We ran the study of adsorption in the RPA (on RPBE's orbitals and structures) on the (110) surface of Ca2PdAu (space group P4/mmm) (sites: 2) and found that its energy of H on one atom less that at its best other site, in the RPA is 0.18 eV. We ran r²SCAN on hexagonal Lu2VSi3 (space group P6_3/mmc) and found that its net moment is 0.32 μB/atom. When orthorhombic KPbF3 (space group Pnma) is calculated with HSE06, the net moment is 0.00 μB/atom. When the (130) facet of orthorhombic CuAl3PN5 (space group C222_1) is calculated with r²SCAN (remark: may be polar), the surface energy is 2.39 J/m2. When trigonal Zr6TaIn3C6Bi2 (space group P3m1) is calculated with r²SCAN+rVV10, the net moment is 0.00 μB/atom. When YMg2Pd3 (space group Cmmm) is calculated with r²SCAN, the energy of formation is -0.74 eV/atom. When SrB2O4 (space group P21/c) (face: (1 0 0)) is calculated with a search for surface states (r²SCAN), the calculated part of the gap that surface states fill is 2.98 eV, the calculated reach of filled surface states into the gap is 1.32 eV and the calculated reach of empty surface states into the gap is 1.67 eV. When the (2-1-12) facet of trigonal Ba3HgMn2(SO4)6 (space group P312) is calculated with r²SCAN+U, the ionization energy is 6.78 eV. When monoclinic ErScNi (space group Pm) is calculated with BEEF-vdW, the energy of formation is -0.34 eV/atom. When triclinic Ba2CeYTi2N6 (space group P-1) is calculated with r²SCAN (remark: the magnetic order is undecided), the net moment is 0.08 μB/atom. When rhombohedral Ti7C6N (space group R-3) is calculated with r²SCAN, the energy of formation is -1.14 eV/atom. When a neutral Se vacancy in InSe3 (space group P1) is calculated with r²SCAN+rVV10, the change of the net moment by a vacancy is 0.00 μB. We ran r²SCAN on hexagonal CaSe (space group P6_3/mmc) and found that its density is 3.73 g/cm³, its energy above competing phases is 77 meV/atom and its cohesive energy is 4.55 eV/atom. When CaSe (Fm-3m) is measured, the density is 3.82 g/cm³ and the cohesive energy is 776 kJ/mol, or 4.02 eV per atom (heats of formation). We ran r²SCAN on orthorhombic Zr2TaC3 (space group Immm) and found that its volume is 12.3 Å³/atom. When orthorhombic Y3Si4 (space group Cmcm) is calculated with r²SCAN+rVV10, the volume is 20.9 Å³/atom. We ran r²SCAN+rVV10 on a neutral tungsten vacancy in orthorhombic W2MoSe3S3 (space group Cmc2_1) (W-rich) and found that its defect formation energy is 6.12 eV.